First-principles data

compound  space group  theory  result
TbZn₂PN₄  I4̄2m, no. 121  DFT-r2SCAN  mean Bader charge on terbium atoms 2.03 e; mean Bader charge on zinc atoms 1.07 e; mean Bader charge on phosphorus atoms 3.54 e; mean Bader charge on nitrogen atoms -1.93 e
FeNiRhZn  F4̄3m, no. 216  DFT-r2SCAN  mean Bader charge on iron atoms 0.60 e; mean Bader charge on nickel atoms -0.17 e; mean Bader charge on rhodium atoms -0.75 e; mean Bader charge on zinc atoms 0.31 e
C10H10N2NaO4ReS2  P-1  r²SCAN+rVV10  mean Bader charge on sulfur atoms -0.34 e
Sc₆AgIn₅  Cmmm, no. 65  DFT-r2SCAN  mean Bader charge on scandium atoms 1.32 e; mean Bader charge on silver atoms -1.35 e; mean Bader charge on indium atoms -1.31 e
Sc₃Co₃Zn₈  Immm, no. 71  DFT-r2SCAN  mean Bader charge on scandium atoms 1.55 e; mean Bader charge on cobalt atoms -0.36 e; mean Bader charge on zinc atoms -0.45 e
Mn₃Sn₅Br₁₆  Cm, no. 8  r²SCAN+U+rVV10  mean Bader charge on manganese atoms 1.36 e; mean Bader charge on tin atoms 1.19 e; mean Bader charge on bromine atoms -0.63 e
NiRu₂  C2/c, no. 15  DFT-r2SCAN  mean Bader charge on nickel atoms 0.03 e; mean Bader charge on ruthenium atoms -0.01 e
BaMg8Al4  I4/mmm  DFT-r2SCAN  mean Bader charge on barium atoms 0.96 e; mean Bader charge on aluminum atoms -2.39 e
Pa₃Hg  P4/mmm, no. 123  DFT-r2SCAN  mean Bader charge on protactinium atoms 0.35 e; mean Bader charge on mercury atoms -1.06 e
Zr₄NiC₃  P6₃/mmc, no. 194  DFT-r2SCAN  mean Bader charge on zirconium atoms 1.84 e; mean Bader charge on nickel atoms -1.22 e; mean Bader charge on carbon atoms -2.05 e
Na₃Ag₅F₈  R3̄m, no. 166  DFT-r2SCAN  mean Bader charge on sodium atoms 0.90 e; mean Bader charge on silver atoms 0.73 e; mean Bader charge on fluorine atoms -0.79 e
Rb₃Sc₂PaTe₆  C2/m, no. 12  r²SCAN+rVV10  mean Bader charge on rubidium atoms 0.76 e; mean Bader charge on scandium atoms 1.68 e; mean Bader charge on protactinium atoms 1.86 e; mean Bader charge on tellurium atoms -1.25 e
TlHgScBr₆  P312, no. 149  r²SCAN+rVV10  mean Bader charge on thallium atoms 0.73 e; mean Bader charge on mercury atoms 0.79 e; mean Bader charge on scandium atoms 1.93 e; mean Bader charge on bromine atoms -0.58 e
Sr₃AlSbO₇  I4mm, no. 107  DFT-r2SCAN  mean Bader charge on strontium atoms 1.60 e; mean Bader charge on aluminum atoms 2.57 e; mean Bader charge on antimony atoms 3.15 e; mean Bader charge on oxygen atoms -1.50 e
YCrF₆  C2/m, no. 12  r²SCAN+U+rVV10  mean Bader charge on yttrium atoms 2.44 e; mean Bader charge on chromium atoms 2.07 e; mean Bader charge on fluorine atoms -0.75 e
Co₆ZnAl₅  Cmmm, no. 65  DFT-r2SCAN  mean Bader charge on cobalt atoms -1.72 e; mean Bader charge on zinc atoms 0.14 e; mean Bader charge on aluminum atoms 2.03 e
Sc₁₁Ga₄Al₉  Cmmm, no. 65  DFT-r2SCAN  mean Bader charge on scandium atoms 1.32 e; mean Bader charge on gallium atoms -1.85 e; mean Bader charge on aluminum atoms -0.78 e
FrCmTe₂  R3̄m, no. 166  r²SCAN+rVV10  mean Bader charge on francium atoms 0.76 e; average Bader charge of Cm 1.67 e; mean Bader charge on tellurium atoms -1.22 e
YBiFe6(BO3)8  P2  r²SCAN+U  mean Bader charge on yttrium atoms 2.33 e; mean Bader charge on bismuth atoms 2.08 e; mean Bader charge on iron atoms 2.02 e; mean Bader charge on boron atoms 2.42 e; mean Bader charge on oxygen atoms -1.50 e
C4H10Cl4HfSe2  P21  r²SCAN+rVV10  mean Bader charge on hafnium atoms 2.37 e; mean Bader charge on carbon atoms -0.20 e; mean Bader charge on hydrogen atoms 0.08 e; mean Bader charge on selenium atoms 0.13 e; mean Bader charge on chlorine atoms -0.66 e
Y₂Mn₂O₇  Fd3̄m, no. 227  r²SCAN+U  mean Bader charge on yttrium atoms 2.25 e; mean Bader charge on manganese atoms 2.04 e; mean Bader charge on oxygen atoms -1.23 e
In₅Bi₆  Immm, no. 71  r²SCAN+rVV10  mean Bader charge on indium atoms 0.16 e; mean Bader charge on bismuth atoms -0.13 e
Au₅GeBi  P4/mmm, no. 123  DFT-r2SCAN  mean Bader charge on gold atoms -0.23 e; mean Bader charge on germanium atoms 0.48 e; mean Bader charge on bismuth atoms 0.69 e
Na₂Ni₃Se₄  Fmmm, no. 69  DFT-r2SCAN  mean Bader charge on sodium atoms 0.87 e; mean Bader charge on nickel atoms 0.27 e; mean Bader charge on selenium atoms -0.64 e
MgAg₂Zn₂  C2/m, no. 12  DFT-r2SCAN  mean Bader charge on magnesium atoms 1.58 e; mean Bader charge on silver atoms -0.67 e; mean Bader charge on zinc atoms -0.11 e
Sr4CuIn3  Pmm2  DFT-r2SCAN  mean Bader charge on strontium atoms 1.30 e; mean Bader charge on copper atoms -1.13 e; mean Bader charge on indium atoms -1.35 e
SrSn₂Cl₆·5H₂O  C2/c, no. 15  r²SCAN+rVV10  mean Bader charge on strontium atoms 1.70 e; mean Bader charge on tin atoms 1.34 e; mean Bader charge on oxygen atoms -1.25 e; mean Bader charge on hydrogen atoms 0.61 e; mean Bader charge on chlorine atoms -0.71 e
Sc4TiN4  I4/m  DFT-r2SCAN  mean Bader charge on scandium atoms 1.71 e; mean Bader charge on titanium atoms 0.91 e; mean Bader charge on nitrogen atoms -1.93 e
Th(C2O4)2·4H2O  C2/c  r²SCAN+rVV10  mean Bader charge on thorium atoms 2.97 e; mean Bader charge on hydrogen atoms 0.64 e; mean Bader charge on carbon atoms 1.75 e; mean Bader charge on oxygen atoms -1.26 e
LiI  Fm-3m  r²SCAN+rVV10  mean Bader charge on lithium atoms 0.91 e; mean Bader charge on iodine atoms -0.91 e
BaLa₂ZnS₅  I4/mcm, no. 140  DFT-r2SCAN  mean Bader charge on barium atoms 1.54 e; mean Bader charge on lanthanum atoms 1.91 e; mean Bader charge on zinc atoms 0.94 e; mean Bader charge on sulfur atoms -1.26 e
BiSF  P3m1, no. 156  r²SCAN+rVV10  mean Bader charge on bismuth atoms 1.68 e; mean Bader charge on sulfur atoms -0.88 e; mean Bader charge on fluorine atoms -0.81 e